Crystal	Space group	Case	Theory	Remark	Result
monoclinic HfO2	P21/c	C on O's site next to Y on Hf's site, charge +2, spin 1/2, on the O site with 3 Hf at a mean 2.08 Å, about C1 symmetry, nucleus: O with 4 Hf at 2.12 to 2.28 Å, 2.56 Å from the atom with the most spin	PBEsol on HSE06 geometries	-	isotropic part of the ¹⁷O hyperfine tensor -7.56 MHz; ¹⁷O anisotropic hfi parameter (A∥ − a)/2 -2.68 MHz; ¹⁷O CQ -1.06 MHz; net spin within the atom's Voronoi cell 0.022 electrons
low quartz (SiO2)	-	B_{Si}–P_{Si} pair, net magnetization 1 μB (q = -1), 0 μB (q = -2), metastable geometry for q = -2	DD-r2SCAN	one charge is never the lowest (negative U); the pair isn't bound at some charges	mass-weighted displacement ΔQ between charge states -1 and -2 4.48 amu^½ Å; maximum atomic displacement between charge states -1 and -2 0.61 Å